Cr3MnIn2 (space group P4mm); r2SCAN meta-GGA (remark: doubtful); lowest optical phonon at the zone centre (negative if imaginary): 87.22 cm⁻¹
PdSrSb (space group #187), +3% uniaxial deformation along [1-100]; PET-OMAD-S (machine-learned potential); lowest optical phonon at the zone centre (negative if imaginary): 75.38 cm⁻¹